First-principles data

S1 Se3 Si2 (Cm, #8)
functional: RPBE+D3
remark: doubtful: it includes the strain energy of another functional's geometry
enthalpy of mixing ΔH$_{mix}$ from the Ibam end members SiSe$_2$ and SiS$_2$: 3.986 meV per atom